DFT results

* alpha-quartz silicon(IV) oxide [P3_221, trigonal], point defect Be_Si, charge -1, spin 1/2, about C1 symmetry, nucleus: Si with 4 O at 1.61 to 1.62 Å, 1.61 Å from the atom with the most spin: DD-PBE0 on HSE06 geometries (remark: the isotropic part lacks core polarization) ²⁹Si isotropic hyperfine coupling constant 23.9 MHz, A_dip(²⁹Si) (A∥ = A_iso + 2A_dip) 0.81 MHz
* a-InGaZnO4, H atom (neighbours Ga at 1.63 Å (which has 3 O), Zn at 1.84 Å (4 O); nearest O at 2.60 and 2.67 Å) at an O vacancy holding one H (charge +1; as H on metal; the missing O was bonded to 1 In, 1 Ga and 1 Zn; nearest metals Zn at 2.0 Å, Ga at 2.0 Å, In at 2.5 Å, Ga at 2.7 Å and Ga at 3.1 Å): DFT (r2SCAN) (remark: such values missed their lab check, which had only other elements; a learned potential made the glass) ²H C_Q 0.057 MHz, electric-field-gradient (EFG) asymmetry η 0.47